First-principles data

Crystal & Symmetry & System & Theory & Result \\
\hline
Sn2Nb2O7 & C2/m & - & r²SCAN & electrons per atom (filled shells, Sn 5s) 1.6; band centre from the valence band top (filled shells, Sn 5s) -4.28 eV; electrons per atom (filled shells, Sn 5p) 1.1; band centre from the valence band top (filled shells, Sn 5p) -4.15 eV; electrons per atom (filled shells, Nb 4d) 2.6; band centre from the valence band top (filled shells, Nb 4d) -5.27 eV \\
La$_2$PdCu$_2$ & C2/m & - & r²SCAN & elastic constant (C11) 80.6 GPa; elastic constant (C12) 55.2 GPa; elastic constant (C13) 49.2 GPa; elastic constant (C22) 88.1 GPa; elastic constant (C23) 54.0 GPa; elastic constant (C33) 79.3 GPa \\
MgPd$_{12}$Bi$_3$ & P4/mmm & - & r²SCAN & bulk modulus 142 GPa \\
Sr2InBi5 & I4/mmm & - & r²SCAN+rVV10 & absorption of a small sphere in water (400 to 700 nm) 16 μm²/μm³; absorption of a small sphere in water (700 to 1350 nm) 2.6 μm²/μm³ \\
YNiAuSi$_2$ & I$\bar{4}$m2 & - & r²SCAN & reflectance (450 nm) 45 %; reflectance (550 nm) 42 %; reflectance (633 nm) 43 %; reflectance (650 nm) 44 % \\
Mg$_2$Ir$_3$Si & R$\bar{3}$m & - & r²SCAN & width of hyperbolic range 0.00 eV; mean interband ε2 from 800 to 2500 nm 43 \\
CoRuZnGe & F-43m & - & r²SCAN & electrons per atom (filled shells, Ge 4s) 1.4; band centre from the Fermi level (filled shells, Ge 4s) -10.03 eV; electrons per atom (filled shells, Ge 4p) 3.1; band centre from the Fermi level (filled shells, Ge 4p) -4.72 eV \\
CeHg$_2$In$_3$Cl$_6$ & C2/m & - & r²SCAN+U & site moments (Ce) 0.99 μB \\
Rh$_2$ZnSn$_4$ & R$\bar{3}$m & - & r²SCAN & electrons per atom (filled shells, Rh 4d) 8.5; band centre from the Fermi level (filled shells, Rh 4d) -2.65 eV; electrons per atom (filled shells, Zn 3d) 10; band centre from the Fermi level (filled shells, Zn 3d) -7.45 eV; electrons per atom (filled shells, Sn 5s) 1.5; band centre from the Fermi level (filled shells, Sn 5s) -7.53 eV \\
Tl2MgVCl6 & P21/c & - & r²SCAN+U & electrons per atom (filled shells, Tl 6s) 2.0; band centre from the valence band top (filled shells, Tl 6s) -4.16 eV; electrons per atom (filled shells, Tl 6p) 0.7; electrons per atom (filled shells, V 3d) 3.6; band centre from the valence band top (filled shells, V 3d) -0.89 eV; electrons per atom (filled shells, Cl 3p) 5.6 \\
USbSe4 & C2/m & - & r²SCAN+rVV10 & hole density of states mass 1.0 m_e; effective density of valence states at 300 K 2.6e+19 per cm³; distance to the next valence band of its spin 0.05 eV \\
CuV$_6$O$_{15}$ & P1 & - & r²SCAN+U & nearest neighbours (V–O) 1.56 Å; nearest neighbours (Cu–O) 1.83 Å \\
BaRh$_2$Sn$_2$ & I4/mmm & 119Sn Mössbauer spectrum & r²SCAN & isomer shift against CaSnO3 or SnO2 (Sn) 1.89 mm/s; quadrupole splitting (Sn) -0.72 mm/s; field gradient Vzz (Sn) 8.63 ×10²¹ V/m²; field gradient's asymmetry (Sn) 0.00 \\
ScNb2Ge2 & P4/mbm & - & r²SCAN & plasma frequency 3.15 eV; rms Fermi velocity 4.22 ×10⁵ m/s; resistivity times mean free path 21.3 ×10⁻¹⁶ Ω m²; lowest plasma frequency 1.67 eV; highest plasma frequency 4.92 eV; resistivity times mean free path along best axis 8.79 ×10⁻¹⁶ Ω m² \\
C$_{14}$H$_{12}$BrNO & P$\bar{1}$ & - & r²SCAN+rVV10 shifted to the HSE06 gap & onset of direct absorption at 1 per μm 2.80 eV; computed onset above band gap 0.01 eV; onset of direct absorption at 10 per μm 4.11 eV; direct absorption at 589 nm 0.00 per μm; efficiency of an ideal solar cell 0.5 μm thick by direct absorption 5.1 % \\
NaLaRu2O8 & P1 & - & r²SCAN & mean Bader charge (Na) 0.90 e; mean Bader charge (La) 2.26 e; mean Bader charge (Ru) 2.19 e; mean Bader charge (O) -0.94 e \\
MnAuSn & F-43m & - & r²SCAN & log moment slope with log volume 0.29; hydrostatic bulk modulus 91.5 GPa \\
Nb$_2$WRh$_9$ & P4/mmm & - & r²SCAN & interband ε2 (0.5 eV) 14; interband ε2 (0.75 eV) 37; interband ε2 (1 eV) 46; interband ε2 (1.25 eV) 38; interband ε2 (1.5 eV) 53; interband ε2 (2 eV) 44 \\
Pd$_6$Ge$_2$Si & P$\bar{6}$2m & - & HSE06 & computed band gap 0.00 eV \\
K$_2$SnAs$_2$ & Ibam & - & r²SCAN+rVV10 & energy above hull 14 meV/atom; cohesive energy 2.82 eV/atom; density 3.48 g/cm³; formation energy with spin-orbit coupling -0.532 eV/atom \\
Ce2PaO6 & Immm & - & r²SCAN & formation energy -3.92 eV per atom \\
BaAuAl & P4/nmm & - & r²SCAN & permittivity at 633 nm (ε1) 1.1; permittivity at 633 nm (ε2) 19 \\
Ta$_2$NiSe$_7$ & C2/m & - & r²SCAN+rVV10 & states at the Fermi level 0.12 per eV per atom \\
NaLi$_4$TaO$_5$ & C2/m & - & r²SCAN & volume 10.4 Å³ per atom \\